Computed values

transition-state theory on HSE06-D3(BJ)//r²SCAN+rVV10 run on amorphous HfO2 surface with 6.7 F atoms per nm², reaction C4H9S* → C4H8 + S* + H* at a full inhibitor layer of butanethiol (bound by BuSH + F* → C4H9S* + HF; 4.2 per nm²), 1.19 nm² cell (remark: r2SCAN+rVV10 missed its lab check on layers' densities and losses; one patch of a glass that a learned potential made; the slab has a lower form) finished: Arrhenius activation energy of the forward reaction at 250 °C = 2.29 eV, log10[k₊ (s⁻¹)] for the forward reaction at 250 °C = -8.9, log10 of the reverse rate constant in s⁻¹ at 250 °C = 0.7, Arrhenius activation energy for product desorption into the gas phase at 250 °C = 0.50 eV, lg(k_des/s⁻¹) for gaseous product desorption, T = 250 °C = 11.5
transition-state theory on r²SCAN+rVV10 run on pristine (100) surface of TiN, reaction C12H28NSi* → CH3* + C11H25NSi* at a full inhibitor layer of (dimethylamino)dimethyl(octyl)silane (bound by SiMe2(nOct)(NMe2) → SiC12H28N* + ½ H2; 1.1 per nm²), 1.78 nm² cell (remark: this method missed its lab check on layers' densities and losses; a higher saddle may lie on the way; the saddle may be that of another motion; with estimated vibrations) finished: Arrhenius activation energy of the forward reaction at 250 °C = 1.89 eV, forward Arrhenius parameter lg(A/s⁻¹) at 250 °C = 13.0, log10[k₊ (s⁻¹)] for the forward reaction at 250 °C = -5.2, log10 of the forward turnover frequency in s⁻¹ at 250 °C, neglecting the reverse reaction = -5.2